According to HSE, cesium hydrosulfide (P2<sub>1</sub>/m, monoclinic) has a calculated E<sub>gap</sub> of 4.26 eV.
According to r²SCAN, SrAu<sub>2</sub>Sn<sub>2</sub> (I4/mmm, tetragonal) has a heat of formation of -0.54 eV per atom.
According to HSE, ScPOTeSe<sub>2</sub> (P1, triclinic) has a heat of formation of -1.11 eV per atom.
At the HSE level, Mg<sub>3</sub>PtGa<sub>3</sub>Ge<sub>2</sub> (P-62m, hexagonal) shows a wavenumber of the lowest-lying optical phonon at the Brillouin zone centre (negative if imaginary) of 86.84 cm⁻¹.
According to DSH, ordered Rb<sub>0.5</sub>Cs<sub>0.25</sub>K<sub>0.25</sub>AgSe (C2/m, monoclinic) (lattice parameters set to Rb<sub>2</sub>CsKAg<sub>4</sub>Te<sub>4</sub> values) has a calculated E<sub>gap</sub> of 1.48 eV.
At the MS1 level, Mg<sub>4</sub>P<sub>6</sub>As<sub>12</sub>S (I-43m, cubic) shows a calculated E<sub>g</sub> (direct) of 0.888 eV.
According to BLYP, BaSrF2 (C2/m) has a maximum phonon frequency at Γ (simulation cell) of 288.0 cm⁻¹.
At the r²SCAN level, germanium disulfide (Fdd2, orthorhombic) shows a wavenumber of the lowest-lying optical phonon at the Brillouin zone centre (negative if imaginary) of 35.39 cm⁻¹.